First-principles data

- wurtzite AlN [P63mc], B on Al's site next to a vacancy of N, charge 0, spin 1/2, about Cs symmetry, nucleus: B with 3 N at 1.60 to 1.62 Å, part of the defect and with the most spin: HSE06 nuclear quadrupole coupling constant of ¹¹B -0.14 MHz, N↑ − N↓ in the atom's Voronoi cell 0.521 electrons, Ns↑ − Ns↓ in the atom's PAW sphere 0.048 electrons, PAW-sphere p spin population of the atom 0.226 electrons
- h-BN [P63/mmc], Be on B's site next to a vacancy of N, at the measured lattice, charge +1, spin 1/2, about Cs symmetry, nucleus: B with 2 N at 1.38 Å, with the most spin, mean of 2 alike: HSE06 (remark: this charge is never the stable one) nuclear quadrupole coupling constant of ¹¹B -4.60 MHz, EFG asymmetry parameter η 0.08, N↑ − N↓ in the atom's Voronoi cell 0.364 electrons, Ns↑ − Ns↓ in the atom's PAW sphere 0.025 electrons, PAW-sphere p spin population of the atom 0.134 electrons
- GaN, pair made of a Mn-for-Ga substitution and a B-for-Ga substitution, charge 0, spin 2, about C1 symmetry, nucleus: B with 4 N at 1.62 to 1.68 Å, part of the defect, 3.14 Å from the atom with the most spin: HSE06 nuclear quadrupole coupling constant of ¹¹B -0.24 MHz, EFG asymmetry parameter η 0.70, N↑ − N↓ in the atom's Voronoi cell 0.013 electrons, Ns↑ − Ns↓ in the atom's PAW sphere 0.003 electrons, PAW-sphere p spin population of the atom 0.007 electrons
- 4H-SiC, pair made of a C-on-Si antisite and a B-for-Si substitution, 4H polytype, charge 0, spin 1/2, on the quasi-cubic site of Si and the quasi-cubic site of Si, about C1 symmetry, nucleus: B with 3 C at 1.64 Å, part of the defect, 2.64 Å from the atom with the most spin: r2SCAN on HSE06 geometries nuclear quadrupole coupling constant of ¹¹B 4.02 MHz, N↑ − N↓ in the atom's Voronoi cell 0.017 electrons